Computed values

## RaAsF (No. 63)
r²SCAN+rVV10 results
mean Bader basin volume (Ra): 28.6 Å³
mean Bader basin volume (As): 31.8 Å³
mean Bader basin volume (F): 15.3 Å³

## C₁₄H₁₄F₆N₂O₆S₂ (No. 2)
r²SCAN+rVV10 results
mean Bader basin volume (C): 8.9 Å³
mean Bader basin volume (H): 5.4 Å³
mean Bader basin volume (O): 18.0 Å³
mean Bader basin volume (N): 12.7 Å³
mean Bader basin volume (S): 4.8 Å³
mean Bader basin volume (F): 15.2 Å³

## Au4Zn3 (R-3m)
r²SCAN results
mean Bader basin volume (Au): 21.1 Å³
mean Bader basin volume (Zn): 11.1 Å³

## YbNi₄P₂ (No. 136)
r²SCAN results
mean Bader basin volume (Yb): 13.3 Å³
mean Bader basin volume (Ni): 11.1 Å³
mean Bader basin volume (P): 15.0 Å³

## Zr₂NbRu₃ (No. 65)
r²SCAN results
mean Bader basin volume (Zr): 12.8 Å³
mean Bader basin volume (Nb): 13.9 Å³
mean Bader basin volume (Ru): 20.3 Å³

## CaHfCu₄Al₂ (No. 187)
r²SCAN results
mean Bader basin volume (Ca): 13.7 Å³
mean Bader basin volume (Hf): 14.1 Å³
mean Bader basin volume (Cu): 20.1 Å³
mean Bader basin volume (Al): 11.7 Å³

## UPu₂N₄ (No. 55)
r²SCAN results
mean Bader basin volume (U): 15.3 Å³
mean Bader basin volume (Pu): 17.9 Å³
mean Bader basin volume (N): 13.0 Å³

## PbPu(AsO4)2 (C2/m)
r²SCAN results
mean Bader basin volume (Pb): 22.8 Å³
mean Bader basin volume (Pu): 16.4 Å³
mean Bader basin volume (As): 8.1 Å³
mean Bader basin volume (O): 16.8 Å³